Task: estimate the r²SCAN+U+rVV10 result for V2AtBr5 (#5).
Answer: effective hole mass parallel to b 2.0 m_0, effective hole mass parallel to a 4.0 m_0 and hole mass parallel to the c-axis 14 m_0